r2SCAN gives Sr5Ge2N6 in C2/m a volumetric mass density of 4.83 g/cm³, an E_compound − E_competing phases of 32 meV/atom and a crystal binding energy relative to isolated atoms of 4.27 eV atom⁻¹.
HSE06 gives Cu3Sc7Ge4W12S42 in P1 a calculated band gap of 1.7 eV.
r2SCAN+rVV10 predicts that KGaBiSb2As in Pnma has a volumetric mass density of 5.75 g/cm³, an E_compound − E_competing phases of 5 meV/atom and a crystal binding energy relative to isolated atoms of 2.86 eV atom⁻¹.
r2SCAN gives ScZrTe3 in Imm2 a net spin moment of 0.0 Bohr magnetons per atom.